Simulation summary

alpha-quartz SiO2 (P3_221), Hf_Si–V_O complex, charge +1, spin 1/2, about C1 symmetry, nucleus: O with 2 Si at 1.58 to 1.64 Å, 1.58 Å from the atom with the most spin / r2SCAN on HSE06 geometries (remark: this charge is never the stable one) / ¹⁷O NQCC -5.03 MHz / integrated spin magnetization in the atom's Voronoi volume 0.074 electrons